First-principles data

r²SCAN+rVV10 run on tetragonal CdZn3Te4(110) slab [I-42m, no. 121] finished: ionization energy (IE) calculated with a semilocal XC functional = 5.38 eV, depth of the conduction band minimum below the vacuum level in semilocal DFT = 3.66 eV
DFT (r2SCAN) run on orthorhombic calcium thiogallate(011) slab [Cccm, no. 66] finished: surface energy γ = 0.25 J/m2
a search for surface states (r²SCAN) run on half-Heusler ScPtSb, face: (1 0 0) (remark: may differ on a face or cut of like energy) finished: calculated portion of the bandgap spanned by surface states = 0.75 eV
r²SCAN+rVV10 run on BaTl8 [I4/mmm] finished: shear modulus μ = 11 GPa, Young's modulus = 29 GPa
DFT (r2SCAN) run on dolomite-type SrSn(BO3)2 [R-3, no. 148] (remark: without LO-TO splitting) finished: highest phonon wavenumber at q = 0 (without LO–TO splitting) = 1241 cm^-1
r²SCAN+rVV10 run on monoclinic InSb3Se6(10-2) slab [P2_1/m, no. 11] finished: surface energy γ = 0.29 J/m2
DFT (r2SCAN) run on orthorhombic LiYNi2Ge2 [Pmc2_1, no. 26] finished: bulk modulus B0 = 101 GPa
DFT (r2SCAN) run on Ge4SeS3 [P-1] finished: net magnetization = 0.00 μB per atom
hybrid DFT (HSE06) run on hexagonal CuNbS2 [P6_3/mmc, no. 194] finished: calculated bandgap energy = 0.50 eV
DFT (r2SCAN) run on La10MgTi7O30 [P3] finished: average volume per atom = 12.4 A^3/atom
r²SCAN+rVV10 run on monoclinic Sc4GeTe4 [C2/m, no. 12] finished: density = 5.30 g/cc, ΔE vs. competing phases = 4 meV atom⁻¹, cohesive energy (E_coh) = 4.76 eV atom⁻¹, density of states at the Fermi energy = 0.09 per eV per atom
r²SCAN+rVV10 run on InAlSe2 [I4/mcm], (100) surface finished: E_vac − EF = 5.20 eV
DFT (r2SCAN) run on monoclinic yttrium molybdate [C2/c, no. 15] finished: ΔHf = -2.73 eV atom⁻¹
r²SCAN+U run on triclinic ScCr8Ti7F48 [P-1, no. 2] finished: ΔHf = -3.40 eV atom⁻¹
DD-RSH-CAM with spin-orbit coupling run on orthorhombic copper thiophosphate [Pmn2_1, no. 31] finished: calculated bandgap energy = 2.59 eV
r²SCAN+U run on orthorhombic lithium cadmium vanadate [Cmcm, no. 63] finished: net magnetization = 0.00 μB per atom
DFT (r2SCAN) run on LaAu2In4 [Pnma], interstitial C finished: Eb of one added C atom = -2.62 eV, effective volume of one added carbon atom = 19.5 Å^3, change in total cell magnetisation on addition of one carbon atom = 0.00 μ_B
DFT (r2SCAN) run on åkermanite-type Sr2CoSi2O7 finished: density = 4.02 g/cc, ΔE vs. competing phases = 7 meV atom⁻¹, cohesive energy (E_coh) = 6.05 eV atom⁻¹
DFT (r2SCAN) run on perovskite strontium ferrate(IV), (210) surface finished: E_vac − EF = 4.15 eV
r²SCAN+rVV10 run on Na5UO2(HSO4)(SO4)3·H2O [P-1] finished: bulk modulus B0 = 41 GPa
r²SCAN+U run on Li12MgFe3(HPO4)4(PO4)4 [P-1] finished: density = 3.04 g/cc, ΔE vs. competing phases = 29 meV atom⁻¹
DFT (r2SCAN) run on PbZrF6 [Cmme], (201) surface finished: surface energy γ = 0.39 J/m2
G0W0@r²SCAN, before the exciton run on cinnabar (mercury sulfide) finished: one-shot GW bandgap before subtracting the exciton binding energy = 2.37 eV
DFT (r2SCAN) run on rhombohedral Lu3ScS6 [R3, no. 146] finished: net magnetization = 0.00 μB per atom
DFT (r2SCAN) run on orthorhombic MnNi5(131) slab [Cmmm, no. 65] (remark: on (131), with the saddle 0.29 eV below the gas) finished: r2SCAN E_act for surface dissociation of H2 (gas-phase initial state) = 0 eV
DFT (r2SCAN) run on orthorhombic Sc2NiSi [Amm2, no. 38] finished: average volume per atom = 17.4 A^3/atom
hybrid DFT (HSE06) run on AgAlO2 [P63/mmc] finished: calculated bandgap energy = 2.88 eV; vs expt.: AgAlO2 (β, cristobalite type): band gap 2.95 eV
G0W0@r²SCAN (with r²SCAN's spin-orbit coupling added) run on β-SnS [Cmcm] finished: minimum vertical band gap from one-shot GW with spin-orbit coupling = 1.16 eV, smallest vertical gap minus band gap by single-shot GW including spin-orbit effects = 0.54 eV
DFT (r2SCAN) run on trigonal Rh3CuAl2(11-20) slab [P-3m1, no. 164] (remark: on (11−20), O next to Al, H to Rh) finished: r2SCAN E_act for surface dissociation of H2O (gas-phase initial state) = 0.06 eV, activation barrier Ea for H2O(ads) dissociation calculated with the r2SCAN functional = 0.50 eV, TS energy for H2O bond scission calculated with the r2SCAN meta-GGA = 0.057 eV
DFT (r2SCAN) run on rhombohedral Ti2FeCoSb2(0001) slab [R3m, no. 160] finished: surface energy γ = 1.70 J/m2
r²SCAN+rVV10 run on monoclinic Ge5Te7 [C2/m, no. 12] finished: net magnetization = 0.00 μB per atom
r²SCAN+rVV10 run on Cd2ZnS3 [Cmc21], neutral Cd vacancy finished: change in total supercell magnetisation on introducing a vacancy = 0.00 μ_B